We ran HSE06-D3(BJ)//r²SCAN+rVV10 with a ωB97M-V cluster correction on the etch step (*O)SiF3 + HBr(g) → *OH + SiBrF3(g) (HBr breaking the last Si-O back bond; once the site has reacted with 2 HF) on α-cristobalite SiO2(101) slab terminated by 4.9 single Si–OH groups per nm² of surface (1.63 nm² surface cell) (remark: not checked against measurements; a proton is already shared or passed in the adsorbed state) and found that its adsorption energy of the pre-reaction complex (negative if exothermic) is -0.26 eV.

We ran HSE06-D3(BJ)//r²SCAN+rVV10 with a ωB97M-V cluster correction on the reaction Si-H* + SiH(NMe2)3 → Si-SiH(NMe2)2* + HNMe2 (ligand exchange on a hydrogen-ended surface) on Si(111) slab whose topmost Si atoms each carry one H (1.15 nm² supercell) (remark: not checked against measurements) and found that its energy of adsorption of the unreacted species (exothermic taken as negative) is -0.63 eV, its final-state energy with the by-product desorbed, referenced to the isolated reactants is 0.26 eV, its ΔE_rxn from separated reactants to products still adsorbed on the surface is -0.16 eV and its gaseous product desorption energy is 0.42 eV.

When the etch step (*Ge)3GeBr + HF(g) → (*Ge)2GeBrF + *GeH (HF breaking the Ge-Ge back bond) on Ge(111) capped by a monolayer of H, one on each topmost Ge (1.25 nm² surface cell) is calculated with r²SCAN+rVV10 (remark: not checked against measurements), the adsorption energy of the unreacted molecule (negative = exothermic) is -0.29 eV and the E(product) − E(separated reactants) is 0.58 eV.

We ran r²SCAN+rVV10 on the reaction N-H* + Mn(iPr-amd)2 → N-Mn(iPr-amd)* + HiPr-amd (first ligand exchange; iPr-amd = N,N'-diisopropylacetamidinato) on β-Si3N4(0001) terminated with 6.0 NH2 and 6.0 NH groups per nm² (1.50 nm² surface cell) (remark: not checked against measurements) and found that its precursor-state adsorption energy before reaction (negative = bound) is -1.04 eV, its energy change on going from the separated reactants to the separated products is 0.22 eV, its reaction energy from separated reactants to separated products, best site found is -0.08 eV, its reaction energy to the adsorbed product state, referenced to the separated reactants, before desorption is -0.74 eV and its product desorption energy is 0.96 eV.